Simulation summary

AgRhS₂ (P2₁/m, #11) | DFT-r2SCAN | r²SCAN energy gap without spin-orbit interaction: 0.90 eV